Computed values

Pt12ScMg3 (P4/mmm, #123); DFT (r2SCAN); a: 3.941 Å; c-axis length: 15.76 Å
In6N2P3Sb (Pm, #6), Ge_P defect (site 3 of 3), 1 out of 6; DFT (r2SCAN); a: 5.751 Å; cell length b: 3.942 Å; c-axis length: 12.31 Å; average nearest-neighbor distance at the 4-coordinate dopant site: 2.628 Å; ΔV/V (per-atom volumes): 0.506 %
PtBr2I2 (P-1, #2), neutral I_Br defect (site 1 of 2), 30-atom host supercell, chemical potentials taken from the elemental phases; DFT (LDA) (remark: doubtful: it includes the strain energy of another functional's geometry); E_form: 0.0 eV
FeCuCa2O3S, thin (100)-oriented layer, slab thickness of about 8 Å; HSE12s; total magnetic moment per atom: 0.6 μB/atom
T′-phase lanthanum cuprate, Mg_Cu defect, 1 out of 5; DFT-PBEsol; a: 3.981 Å; c-axis length: 12.44 Å; average nearest-neighbor distance at the 4-coordinate dopant site: 2.035 Å; ΔV/V (per-atom volumes): 0.544 %
ZnAuPdSc (F-43m, #216), neutral Pd_Zn defect, supercell of 32 atoms; DFT (LDA); average DOS within approximately ±0.4 eV of the Fermi level: 0.495 states/eV per atom
AlCoLa2O6 (R-3, #148); PBEsol+SOC; electron effective mass: 1.46 mₑ
Cs3Cl2Br (P-3m1), Se substituting for Br, 1 in 4; hybrid DFT (HSE06); calculated maximum gap around the Fermi energy: 2.918 eV; calculated highest occupied to lowest unoccupied eigenvalue gap: 1.339 eV; net magnetic moment of the simulation cell (spin only): 1 μB; largest local magnetic moment (spin contribution): 0.516 μB